DFT results

DFT-PBEsol predicts that ordered Cd₀.₂₅Zn₀.₇₅S (Pm) (under biaxial strain of -2.4% in the (100) plane, other dimensions fixed) has a lowest optical-branch frequency at the BZ center (negative for an imaginary mode) of 43.80 1/cm, an average high-frequency dielectric constant of 6.101 and a static refractive index n(0) averaged over directions of 2.470.
rev-vdW-DF2 predicts that ZnSnO₃ (R3m) (-1.2% equibiaxial strain in (0001)) has a lowest optical-branch frequency at the BZ center (negative for an imaginary mode) of 112.2 1/cm.
r²SCAN+rVV10 gives GaBAsP (R3m) (uniaxial strain ε = +1.5% along [1-100]) a lowest optical-branch frequency at the BZ center (negative for an imaginary mode) of 102.5 1/cm.
rigid-ion Morse (force field) predicts that TiSiO4 (Pmn21) has a lowest optical-branch frequency at the BZ center (negative for an imaginary mode) of -34.70 1/cm.
revPBE+D3(BJ) gives InAlPBi (Pmm2) a lowest optical-branch frequency at the BZ center (negative for an imaginary mode) of 15.74 1/cm.
SevenNet-l3i5 (machine-learned potential) predicts that Mg₂GeCoO₄ (R3m) has a lowest optical-branch frequency at the BZ center (negative for an imaginary mode) of -83.02 1/cm.
DFT-PBEsol gives TlAlP2 (R3m) a lowest optical-branch frequency at the BZ center (negative for an imaginary mode) of 60.89 1/cm.
DFT-PBE gives ZrVN₂ (P-6m2) a lowest optical-branch frequency at the BZ center (negative for an imaginary mode) of 202.0 1/cm.
DFT-r2SCAN gives a two-dimensional crystal of ordered AlSe₀.₅S₀.₅ a lowest optical-branch frequency at the BZ center (negative for an imaginary mode) of 77.13 1/cm.
SevenNet-0+D3(BJ) (machine-learned potential) gives SrPbF4 (P4/nmm) a lowest optical-branch frequency at the BZ center (negative for an imaginary mode) of -80.53 1/cm.
DFT-r2SCAN predicts that CoNiAl₂ (P4/mmm) has a lowest optical-branch frequency at the BZ center (negative for an imaginary mode) of 192.6 1/cm.
DFT-PBE predicts that ScGaAlN3 (Imm2) has a lowest optical-branch frequency at the BZ center (negative for an imaginary mode) of 120.8 1/cm, an average high-frequency dielectric constant of 8.027 and a static refractive index n(0) averaged over directions of 2.833.
GFN1-xTB (tight binding) predicts that Ge3Si (P-4m2) (+1% uniaxial strain along [001]) has a lowest optical-branch frequency at the BZ center (negative for an imaginary mode) of 71.23 1/cm.
DFT-PBEsol gives a two-dimensional crystal of GeSSe (+1.5% in-plane biaxial strain) a lowest optical-branch frequency at the BZ center (negative for an imaginary mode) of 132.5 1/cm.
DFT-PBEsol predicts that AgAu3Se2 (R-3m) has a lowest optical-branch frequency at the BZ center (negative for an imaginary mode) of 45.10 1/cm.
DFT-r2SCAN gives a sheet of VS2 (+3% uniaxial strain in its plane, at right angles to a shortest lattice vector) a lowest optical-branch frequency at the BZ center (negative for an imaginary mode) of 183.7 1/cm.
PET-OMAD-S (machine-learned potential) predicts that TiW (Pm-3m) (-1% biaxial strain in the (001) plane) has a lowest optical-branch frequency at the BZ center (negative for an imaginary mode) of 261.9 1/cm.
MACE-MPA-0 (machine-learned potential) predicts that AlP (P6₃mc) (keeping the AlAs lattice) has a lowest optical-branch frequency at the BZ center (negative for an imaginary mode) of 123.0 1/cm.
SevenNet-l3i5 (machine-learned potential) predicts that SnO2 (P42/nmc) has a lowest optical-branch frequency at the BZ center (negative for an imaginary mode) of -43.52 1/cm.
rev-vdW-DF2 predicts that WSeTe (P-3m1) (+1% equibiaxial strain in (0001)) has a lowest optical-branch frequency at the BZ center (negative for an imaginary mode) of 22.29 1/cm.
SevenNet-0 (machine-learned potential) gives Y₃Ir₂Ga₂Sb₂ (C2/m) a lowest optical-branch frequency at the BZ center (negative for an imaginary mode) of 21.39 1/cm.
DFT-PBEsol gives Pt₂Au (P-3m1) a lowest optical-branch frequency at the BZ center (negative for an imaginary mode) of 62.90 1/cm.
MACE-MPA-0 (machine-learned potential) gives Pb2HfSnO6 (P4mm) a lowest optical-branch frequency at the BZ center (negative for an imaginary mode) of -61.16 1/cm.
PET-OMat-S (machine-learned potential) predicts that AuCu₂Sn (Amm2) has a lowest optical-branch frequency at the BZ center (negative for an imaginary mode) of 24.68 1/cm.
MACE-MPA-0 (machine-learned potential) gives TiC₃O₈ (Cmmm) (remark: doubtful: it relaxed to a cell whose proportions differ from the given one's by over 8%) a lowest optical-branch frequency at the BZ center (negative for an imaginary mode) of -686.7 1/cm.
MACE-MPA-0 (machine-learned potential) gives Ba₃HfTi₂O₉ (Cm) a lowest optical-branch frequency at the BZ center (negative for an imaginary mode) of 94.90 1/cm.
DFT-PBEsol predicts that zinc-blende CdTe (F-43m) (+3% biaxial strain in the (111) plane) has a lowest optical-branch frequency at the BZ center (negative for an imaginary mode) of 130.8 1/cm.
SevenNet-0 (machine-learned potential) gives MgTiO3 (R-3c) a lowest optical-branch frequency at the BZ center (negative for an imaginary mode) of -238.9 1/cm.
DFT-PBEsol gives Rb₄GaVF₁₂ (P-3m1) (uniaxial strain ε = +3% along [0001]) a lowest optical-branch frequency at the BZ center (negative for an imaginary mode) of 27.77 1/cm and an average high-frequency dielectric constant of 2.217.
DFT-PBE gives CoNi₃Si₈ (Pmmm) (under biaxial strain of +2% in the (001) plane, other dimensions fixed) a lowest optical-branch frequency at the BZ center (negative for an imaginary mode) of 107.5 1/cm.
PET-OMAD-S (machine-learned potential) predicts that PbSn4S5 (I4/mmm) has a lowest optical-branch frequency at the BZ center (negative for an imaginary mode) of 11.43 1/cm.
DFT-r2SCAN gives B2 MgSc (Pm-3m) (uniaxial strain ε = +1% along [110]) a lowest optical-branch frequency at the BZ center (negative for an imaginary mode) of 265.5 1/cm.